Compound	Space group	System	Method	Result
TaW2Mo	No. 10	-2% [010] uniaxial strain	PBEsol	longest Mo–X distance (X = first-shell neighbor) 2.776 Å; strain averaged over the two transverse directions 0.655 %
Tl3Al	No. 187	-	PW91	calculated band-gap energy 0.0 eV
SiGe3O8	Immm	-	LDA	effective mass of electrons 0.29 mₑ
CrNbN2	P-6m2	spins ferromagnetic	PBEsol	enthalpy of formation -0.9 eV/atom